formula & system & functional & remark & QTAIM charge of the molecule [e] & fraction of the free-molecule spin retained on the molecule & bond length of the molecule [Å] & max. atomic displ. (host atoms) [Å] & glass deformation energy E_def [eV] \\
\hline
glassy SnO2 & one triplet O2 molecule, most stable site in a single supercell, center 2.16 Å from the nearest unperturbed host atom, shortest guest–host distance d(O–O) = 2.27 Å, static & r2SCAN+rVV10 & a learned potential made the glass; the search can miss sites where the gas takes an electron or reacts & -0.22 & 0.88 & 1.238 & 0.37 & 0.68 \\